{"compound": "monoclinic ordered Ga₀.₅Al₀.₅As₀.₅P₀.₅", "space_group": "Cm", "method": "revPBE+D3(BJ)", "remark": "doubtful: it includes the strain energy of another functional's geometry", "mixing energy relative to GaAlAs₂ and GaAlP₂ in the Cm structure [meV/atom]": 1.347}